crystal, symmetry, case, theory, V_rel(pair) − ΣV_rel(isolated defects) [Å³], largest displacement among the host lattice atoms [Å], q_Bader(Mo) [e], d_min(Mo-Cu) [Å], distance of the molybdenum atom from its nominal lattice position [Å], q_Bader(C) [e]
cubic Cu, Fm-3m, "interstitial C paired with Mo substituting for Cu, supercell of 108 sites, pair distance 1.88 Å, 4 shared host neighbours, C with 5 neighbouring Cu", r2SCAN, 0.8, 0.16, 0.78, 2.55, 0.10, -1.04